{"compound": "HfRhPdZn", "space_group": "I-4m2", "method": "RPA@r2SCAN", "energy of formation [eV per atom]": -0.8}